Calculated properties

GaLaBaO4 in P2_1/m, #11 | r2SCAN shifted to the HSE06 gap | refractive index nb at 589 nm 1.87 | refractive index at 589 nm for light polarized at 47° to a 1.91 | RI at 589 nm (29° from the c axis) 1.94
CsRb(ClO3)2 in C2/c | r2SCAN | me* 6.40 m0
PdAg6F12 in R-3, #148 | r2SCAN (remark: metallic, and in good metals electrons carry most of the heat) | B/G ratio 5.50 | longitudinal acoustic velocity 3.73 km/s | transverse speed of sound 1.43 km/s | average sound speed v_avg 1.62 km/s | T_Debye 197 K | κ_min 0.61 W/(m K)
Ti2Zr3Pb5O15 in Cmm2, #35 | r2SCAN | effective electron mass in the a direction 0.63 m0 | electron mass parallel to the b-axis 3.0 m0 | effective electron mass in the c direction 6.7 m0